First-principles data

Task: estimate the MACE-MPA-0 (machine-learned potential) result for Gd3YCu2O8 [Amm2, No. 38] (remark: doubtful: the cell and its end members may not have kept one structure).
Answer: mixing energy relative to Gd2CuO4 and Y2CuO4 in the I4/mmm structure -0.660 meV atom⁻¹